the gas-phase reaction SiH2Br2 → SiHBr2 + H was studied in ωB97M-V//PBE0-D3(BJ) (remark: not checked against measurements), where its molar reaction enthalpy at 298 K equals 376.9 kJ mol⁻¹.